Calculations on a neutral vacant Te site (Va_Te) (site 2 of 5) in Se1 Te7 Zn8 (space group Cm) (supercell size: 32 atoms, reference: pure elements) with GGA-PBEsol yield an energy of formation of 3.02 eV.

With SevenNet-0 (machine-learned potential), we obtain for a neutral vacant Cu site (Va_Cu) in Cu1 Mg5 Zn4 (space group P4/mmm) (supercell size: 40 atoms, reference: pure elements) an energy of formation of 0.35 eV.

Calculations on Mo1 Ta3 (space group P-1) with GGA-PBEsol yield a DOS within ~0.4 eV of EF of 1.035 states/eV per atom.

Calculations on Cl incorporated on the Ru sublattice in orthorhombic RuAl₂ (space group Fddd) (sublattice concentration 1/8) with r2SCAN+D3(BJ) (remark: doubtful: the moment doesn't fit the electron count, so bands are partly filled on this k-mesh) yield a net spin magnetisation per cell of 0.704 Bohr magnetons and a maximum spin magnetic moment on a single atom of 0.089 Bohr magnetons.

Calculations on Hg1 Ir1 La2 Rh2 (space group C2/m) with PET-MAD-S 1.6 (machine-learned potential) yield a formation energy per atom of -0.61 eV/atom.

With GGA-PBEsol, we obtain for Pd13 Rh2 (001) (space group P-1) (7.6 Å thick layer) a γ_surf of 2.37 J/m^2.

Calculations on a Zr substitutional on Ti (Zr_Ti) in Ge2 Ti2 W1 (space group P4/mbm) (1/12 substitution) with HSE yield a DOS within ~0.4 eV of EF of 0.310 states/eV per atom.

With WC, we obtain for Al1 Ga4 Sb5 (100) (space group I-4) (9.7 Å thick layer) (remark: doubtful: it includes the strain energy of another functional's geometry) a γ_surf of 0.69 J/m^2.

With r²SCAN, we obtain for Pb substituting for Mg in MgRh2 (space group Fd-3m) (6.25% Pb) a DOS within ~0.4 eV of EF of 0.940 states/eV per atom.

With MS1, we obtain for a neutral Hf vacancy (site 1 of 2) in ScHf4N5 (space group R-3m) (30-atom cell) a DOS within ~0.4 eV of EF of 0.222 states/eV per atom.

Calculations on Co2 Cu2 Ni1 (10-11) (space group R-3m) (8.5 Å thick layer) with vdW-DF2 yield a DOS within ~0.2 eV of EF of 1.035 states/eV per atom, a spin polarization near EF of -69.93 % and a maximum spin magnetic moment on a single atom of 1.863 Bohr magnetons.

With HSEsol, we obtain for the (010) surface of Sn2GeSiO8 (space group Imm2) (9.7 Å film) a VBM depth below vacuum of 8.36 eV.